PBEsol predicts that the (100) surface of Bi4Ni [P4/nbm, tetragonal] (thickness t = 6.5 Å) has a mean distance to the nearest neighbour of 2.644 Å, a distance between the film's outermost nuclei of 5.407 Å and a shortest distance between two atoms of 2.613 Å.
PBEsol gives a (10-10)-oriented film of AlK2F6 (about 10 Å thick, orientation given in the ordered crystal's axes, with cesium in place of the outermost potassium) a mean distance to the nearest neighbour of 2.029 Å, a height between the outermost atoms of 8.567 Å and a distance from a replaced site to the nearest atom of the rest of the film of 2.860 Å.
HSE06 gives the (010) surface of MgHg2S3 [Imm2] (18.4 Å film) a mean distance to the nearest neighbour of 2.474 Å, a distance between the film's outermost nuclei of 16.61 Å and a shortest distance between two atoms of 2.440 Å.
r2SCAN gives the (100) surface of Ru2SrSiP [I4mm, tetragonal] (thickness t = 4.1 Å) a mean distance to the nearest neighbour of 2.438 Å, a distance between the film's outermost nuclei of 2.208 Å and a shortest distance between two atoms of 2.237 Å.
r2SCAN predicts that the (110) surface of IrYCa [F-43m, cubic] (thickness t = 11.9 Å) has a mean distance to the nearest neighbour of 2.824 Å, a distance between the film's outermost nuclei of 10.14 Å and a shortest distance between two atoms of 2.669 Å.
r2SCAN+D3(BJ) gives a 2D sheet of Pt4HfS4Se6 [C2/m, monoclinic] (thickness 1 layer) a mean distance to the nearest neighbour of 2.474 Å, a height between the outermost atoms of 2.921 Å, a lattice constant a of 3.644 Å and a lattice constant b of 30.94 Å.
HSE06 gives the (001) surface of rocksalt KBr [Fm-3m, cubic] (thickness t = 13.1 Å) a mean distance to the nearest neighbour of 3.313 Å, a distance between the film's outermost nuclei of 10.04 Å and a shortest distance between two atoms of 3.292 Å.
r2SCAN+D3(BJ) gives a 2D sheet of Mo3W2S4Se6 [Cm, monoclinic] (2 layers thick) a mean distance to the nearest neighbour of 2.450 Å, a height between the outermost atoms of 9.944 Å and a mean spacing of the layers of 6.433 Å.
r2SCAN predicts that the (110) surface of NiPt4 [I4/m, tetragonal] (thickness t = 4.3 Å) has a mean distance to the nearest neighbour of 2.582 Å, a distance between the film's outermost nuclei of 3.016 Å and a shortest distance between two atoms of 2.571 Å.
r2SCAN predicts that the (10-10) surface of CuPd3 [P6_3/mmc, hexagonal] (thickness t = 9.3 Å) has a mean distance to the nearest neighbour of 2.639 Å, a distance between the film's outermost nuclei of 7.445 Å and a shortest distance between two atoms of 2.617 Å.
PBEsol gives the (10-10) surface of K2MnGeF6 [R-3] (3.5 Å film) a mean distance to the nearest neighbour of 2.029 Å, a distance between the film's outermost nuclei of 4.586 Å and a shortest distance between two atoms of 1.861 Å.
r2SCAN predicts that the (11-20) surface of ZnIn4P4S [R3m] (4.1 Å film) has a mean distance to the nearest neighbour of 2.414 Å, a distance between the film's outermost nuclei of 2.671 Å and a shortest distance between two atoms of 2.275 Å.
PBEsol predicts that the (11-20) surface of Au2CaBaAs2 [P-3m1, trigonal] (thickness t = 6.7 Å) has a mean distance to the nearest neighbour of 2.731 Å, a distance between the film's outermost nuclei of 4.791 Å and a shortest distance between two atoms of 2.519 Å.
r2SCAN gives the (100) surface of Co2La3Si2N3 [I4/mmm, tetragonal] (thickness t = 7.5 Å) a mean distance to the nearest neighbour of 2.127 Å, a distance between the film's outermost nuclei of 6.053 Å and a shortest distance between two atoms of 1.765 Å.
HSE06 predicts that the (001) surface of BiCuO3 [P2_1/c, monoclinic] (thickness t = 8.4 Å) has a mean distance to the nearest neighbour of 1.878 Å, a distance between the film's outermost nuclei of 7.053 Å and a shortest distance between two atoms of 1.780 Å.
r2SCAN gives the (101) surface of Fe2ThGe2 [I4/mmm, tetragonal] (thickness t = 7.5 Å) (remark: doubtful: the cells may be in different spin or electronic states, so their differences needn't come from the stated change) a mean distance to the nearest neighbour of 2.342 Å, a distance between the film's outermost nuclei of 6.784 Å and a shortest distance between two atoms of 2.251 Å.